Simulation summary

Crystal & Space group & System & Theory & Remark & Result \\
\hline
aqueous [Co(NH3)6]³⁺ & - & octahedral, singlet & ωB97M-V/SMD//B3LYP-D4 with 12 explicit outer waters & - & total intrinsic atomic orbital charge on the outer waters 0.36 e \\
the gas-phase dissociative ionization e⁻ + FeBr → Fe + Br⁺ + 2 e⁻ & - & - & B2GP-PLYP-D3(BJ)//ωB97X-D3(BJ) & not checked against measurements; includes a large, rough spin-orbit shift; a ground state's spin is unsure & thermochemical threshold energy at 0 K 14.48 eV \\
In-Ga-Zn oxide (amorphous, 1:2:1 metal atomic ratio) & - & Ga atom (bonded to 4 O at 1.84 to 1.89 Å), quenched, defect-free, sample ID 3 & LAK on r2SCAN geometries & such values missed their lab check; a learned potential made the glass & quadrupole coupling C_Q of ⁷¹Ga -9.6 MHz \\
bare (-111) surface of monoclinic HfO2 & - & N atom (in H6NSi2; bonded to 2 Si, and to Hf of the surface) of reacted trisilylamine (split into SiH3 (on O) and H6NSi2 (on Hf)), surface concentration Γ = 0.76 nm⁻² & r2SCAN ΔSCF on r2SCAN+rVV10 geometries & its lab check passed, but had no case like this; other products may be lower & core-level N 1s binding energy (from the vacuum level of the adsorbate-free surface, calibrated to one measured line) 401.91 eV \\
monolayer SnTe in the SnS structure & - & at +2% biaxial strain, uniform polarization reversal at fixed lattice, at the transition state & r2SCAN+rVV10 & not checked against measurements & shortest Sn-Te distance (Sn with 5 neighbors) 2.89 Å; longest Sn-Te distance (Sn with 5 neighbors) 3.52 Å \\
(111) facet of SrF2 & - & reaction Sr(C2H5)* + F* → Sr vacancy + SrF(C2H5)(g) at a top Sr atom (originally bonded to 7 F), A = 1.29 nm² per surface cell & RPBE//r2SCAN+rVV10 & not checked against measurements & desorption energy of the etch product 4.37 eV \\
Mo atom dissolved interstitially in amorphous La2O3 & - & cell average, taking the minimum-energy configuration from each cell & r²SCAN & not checked against measurements; a learned potential made the glass & transition level above valence band (+6/+5) 1.52 eV; transition level above valence band (+5/+4) 1.94 eV; transition level above valence band (+4/+3) 2.24 eV \\
In-Ga-Zn oxide (amorphous, 1:3:2 metal atomic ratio) & - & In atom (bonded to 5 O at 2.07 to 2.23 Å), quenched, defect-free, sample ID 7 & HSE06 on r2SCAN geometries & such values missed their lab check, which had only other elements; a learned potential made the glass & quadrupole coupling C_Q of ¹¹⁵In -237 MHz \\
Pt cluster with 2 atoms on Pt(111) & - & most stable structure located, not reacted with the substrate & RPBE & the same calculation in r2SCAN+rVV10 missed its lab check & binding energy per atom against isolated adatoms (positive if bound) 0.12 eV; energy to detach one atom as an isolated adatom 0.24 eV; energy per atom relative to the bulk metal 0.84 eV; binding energy per atom against free atoms (positive if bound) 3.99 eV \\
thermal ALD of Mo on Mo(110) from MoCl4, then H2O & - & doses: 10 Pa for 2 s then 100 Pa for 10 s, with 5 s purges & a mean-field microkinetic model on rev-vdW-DF2 (worse than guessing on published processes) & this model missed its lab check; saturation is unsure, as dense layers rebuild the surface; no growth of Mo, with solid MoCl2 favoured; that may be false, as this functional puts deposition too far uphill & net Mo growth per cycle (100 °C) 0.00 atoms/nm²; net Mo growth per cycle (200 °C) 0.00 atoms/nm²; net Mo growth per cycle (300 °C) 0.00 atoms/nm²; net Mo growth per cycle (400 °C) 0.00 atoms/nm² \\
chlorine atom adsorbed on the clean (110) facet of RuO2 & - & at an adsorbate coverage of 0.85 per square nanometre & r2SCAN+rVV10 & the slab's magnetism is unchecked; the slab's magnetism is probably much exaggerated & shortest bond from adsorbate Cl to surface Ru 2.27 Å \\
gaseous ReO(NMe2) & - & name: (dimethylamido)oxorhenium & B2GP-PLYP-D3(BJ)//ωB97X-D3(BJ) & not checked against measurements; an electronic state is unsure & anion vertical detachment energy 1.56 eV \\
CH3CCH adsorbate on the Co/Si-terminated CoSi2(110) facet & - & - & rev-vdW-DF2 & - & shortest bond from adsorbate C to surface Si 1.88 Å; shortest bond from adsorbate C to surface Co 2.07 Å; C-H bond length within the adsorbate 1.10 Å; longest C-C bond length within the adsorbate 1.52 Å \\
CNH2* → CNH* + H* on Ru(0001) & - & - & harmonic transition-state theory on r2SCAN+rVV10//rev-vdW-DF2 & the same calculation in rev-vdW-DF2 missed its lab check on barriers & log10 of the forward rate constant in s⁻¹ (200 °C) 2.2; log10 of the forward rate constant in s⁻¹ (300 °C) 4.2; log10 of the forward rate constant in s⁻¹ (400 °C) 5.6; log10 of the backward rate constant in s⁻¹ (300 °C, per site at unit coverages) 3.7 \\
SiH2Cl2 adsorbed on hydroxylated wurtzite ZnO(0001), with 5.6 bridging OH per nm² & - & coverage 0.92 per nm², intact & HSE06-D3//r2SCAN+rVV10 & not checked against measurements; the slab has an unscreened polarization field; at best metastable, as a reacted form is lower in r2SCAN+rVV10; a bond of the surface opens & adsorption energy (negative if bound) -1.90 eV \\
near-interfacial V_O in an amorphous HfO2/In3GaZn2O8 bilayer, both layers amorphous & - & mixed Hf/In/Zn coordination (1/2/1), 1.6 Å inside a-In3GaZn2O8 from interface 2 & r²SCAN & one site in one model; shallow levels aren't counted; includes a wider rearrangement of the stack; a lower structure may be missing & stable charge across the gap of amorphous In3GaZn2O8 2 e \\
pseudomorphic iridium on molybdenum (100) & - & 1 ML & r2SCAN+rVV10 & the slab's magnetism may be an artefact & work function 5.17 eV; shortest distance from the first layer to substrate Mo 2.54 Å; Bader charge per atom of the first layer -0.81 e; magnitude of the top layer's Hirshfeld spin moment per atom 0.03 μB; top layer's d-band centre relative to the Fermi level -2.34 eV \\
α-cristobalite SiO2(101) with 4.9 single silanols per nm² & - & surface O atom (bonded to H and Si, and to Hf of the adsorbate; 0.3 Å below the adsorbate-free surface's top heavy atom; one of 2 alike) beside intact adsorbed Hf(OMe)4, coverage 0.61 per nm² & r2SCAN ΔSCF on r2SCAN+rVV10 geometries & its lab check passed, but had no case like this & core-level O 1s binding energy (from the vacuum level of the adsorbate-free surface, calibrated to one measured line) 539.20 eV; core-level O 1s binding-energy shift (relative to the substrate's own line) 1.23 eV; initial-state part of the O 1s shift (relative to the substrate's own line) 1.06 eV; final-state (screening) part of the O 1s shift (relative to the substrate's own line) 0.17 eV \\
calcium- and titanium-codoped wurtzite Al0.67Sc0.33N, with 4.17% and 4.17% of cation sites occupied, respectively & - & fully relaxed, single Al28Sc16Ti2Ca2N48 SQS, single domain & PBEsol & the same calculation in r2SCAN+rVV10 missed its lab check & piezoelectric constant d33 38.2 pm/V; piezoelectric constant d31 -13.6 pm/V; piezoelectric constant d15 -2.7 pm/V; piezoelectric constant d33,f of a clamped film (along c) 16.73 pm/V \\
thermal ALD of RuSi using RuH2(PF3)4 followed by SiH3CH3 on Ru/Si-terminated CsCl-type RuSi(110) & - & doses: 10 Pa for 2 s then 100 Pa for 10 s, with 5 s purges & a mean-field microkinetic model on RPBE//rev-vdW-DF2 (worse than guessing on published processes) & this model missed its lab check; growth from the precursor alone may be false; saturation is unsure, as dense layers rebuild the surface; no growth of RuSi, with solid C favoured; that may be false, as this functional puts deposition too far uphill; not yet steady & net Ru growth per cycle (200 °C) 0.00 atoms/nm²; net Si growth per cycle (200 °C) 0.00 atoms/nm² \\
PSG with a 1:8 P:Si atomic ratio (modeled as Si32P4O74) & - & reaction Si-O + H2 → Si-H + H-O of one molecule with one Si-O bond, before gas exposure, at one 1.63 Å bond chosen for a low TS, where the attacked Si is 4-fold coordinated by O and the leaving O is 2-fold coordinated by Si with a bond angle of 127° & r2SCAN+rVV10 & the glass is a bond-switching model & Bader charge of the attacked Si 3.27 e; Bader charge of the leaving O -1.62 e \\
P21/c monoclinic phase of ZrO2 with Te dopants occupying 3.12% of cation sites & - & 0 GPa, Zr31TeO64 quasirandom supercell, single configuration & PBEsol & not checked against measurements & mean optical permittivity 5.38 \\
Si(100)-(2×1), with one Cl on each dimer atom & - & C atom (in C4H10Ga; bonded to 2 H, C and Ga; one of 2 alike) of reacted GaEt3 (split into C4H10ClGa (with Cl from the slab, with no bond to the surface) and C2H5 (on Si)), coverage 0.85 per nm² & PBEsol ΔSCF on r2SCAN+rVV10 geometries & its lab check passed, but had no case like this; other products may be lower & core-level C 1s binding energy (from the vacuum level of the adsorbate-free surface, calibrated to one measured line) 288.92 eV \\
diffusion of the Co vacancy along the coincidence interface of B20 CoSi(001) with bcc Ta(110) & - & 6:15 coincidence cell, rotation angle 1°, Ta strained by 2.7% and -3.2% & PBEsol & the same calculation in r2SCAN missed its lab check; an idealized interface; not relaxed in its magnetic state; the saddle's electronic state is unsure; the interface was relaxed in a higher electronic state & migration barrier in the easiest direction minus the bulk's -0.15 eV; migration barrier in the easiest direction minus the bulk's, plus the segregation energy -0.94 eV \\
ZrO2(-111) (monoclinic, hydroxylated, bridging OH at 4.5 nm⁻²) & - & F atom (bonded to Zr of the surface; one of 2 alike) of reacted XeF2 (split into Xe (with no bond to the surface) and 2 × F (on Zr)), surface concentration Γ = 0.75 nm⁻² & HSE06 ΔSCF on r2SCAN+rVV10 geometries & its lab check passed, but had no case like this; other products may be lower & core-level F 1s binding energy (from the vacuum level of the adsorbate-free surface, calibrated to one measured line) 688.15 eV \\
SiI4(ads) → SiI3(ads) + I(ads) on TiSi(210) (Si termination, b < c < a setting) & - & - & harmonic transition-state theory on rev-vdW-DF2 & this method missed its lab check on barriers; it probably has a faster way to split & log10 of the reaction probability per collision from the gas (300 °C) 0.0 \\
amorphous Al2O3 with 7.2 OH per nm² & - & reaction HfI4 → HfI3* + I*, 1.11 nm² cell, gas at 10 Pa & transition-state theory on optB88-vdW//r2SCAN+rVV10 & r2SCAN+rVV10 missed its lab check on sticking probabilities; includes a surface proton's move; one patch of a glass that a learned potential made; other bonds change too; the product can fall back, so it assumes a further step that takes 1 s; the slab has a lower form & log10 of the net rate per site in s⁻¹, ignoring competing reactions (150 °C) -1.8; log10 of the net rate per site in s⁻¹, ignoring competing reactions (250 °C) -1.5; log10 of the net rate per site in s⁻¹, ignoring competing reactions (350 °C) -1.2; log10 of the net rate per site in s⁻¹, ignoring competing reactions (450 °C) -1.7 \\
Pd_5 on single-layer WSe2 & - & most stable structure located, not reacted with the substrate & r2SCAN+rVV10 & this method missed its lab check & binding energy per atom against isolated adatoms (positive if bound) 0.43 eV; energy to detach one atom as an isolated adatom 0.78 eV; binding energy per atom against free atoms (positive if bound) 2.68 eV; energy to split into adsorbed clusters of 3 and 2 atoms 1.33 eV \\
the gas-phase dissociative ionization e⁻ + PtOF2 → PtF2⁺ + O + 2 e⁻ & - & - & PBE0-D3(BJ)//ωB97X-D3(BJ) & not checked against measurements & thermochemical threshold energy at 0 K 13.78 eV \\
WO2F* → WOF* + O* on W(110) & - & - & rev-vdW-DF2 & - & W-O distance in the transition state (breaking bond) 3.09 Å; magnitude of the transition state's imaginary frequency (rigid slab) 172 cm-1; net Bader charge on the adsorbate in the transition state -1.62 e; zero-point correction to the forward barrier -0.01 eV \\
indium zinc oxide (amorphous, 2 In per 1 Zn) & - & O atom (bonded to 3 In and 1 Zn; to 2 In and 1 Zn without the defect; 3.42 Å from the defect) at interstitial H (charge -1; as a hydroxyl; nearest metals In at 2.5 Å, In at 2.8 Å, In at 2.8 Å, In at 3.1 Å and In at 3.4 Å) & r²SCAN & not checked against measurements; a learned potential made the glass; metals trap two of the electrons, and in HSE06 such forms are almost never as stable as charge +1; includes a lasting rearrangement of the glass; without the cell's charged background, about 0.2 eV higher per unit of positive charge; with the core hole its sign may differ & initial-state O 1s binding-energy shift (relative to its element's mean in the defect-free film) -0.30 eV; initial-state O 1s binding-energy shift (relative to the same atom without the defect) -0.37 eV \\
MgCl2 (bulk) & R-3m & etch reaction MgCl2(s) + HNMe2(g) → MgCl(NMe2)(g) + HCl(g) & RPBE//r2SCAN+rVV10 & only r2SCAN+rVV10 has a lab check's verdict & overall reaction energy per atom removed 3.11 eV \\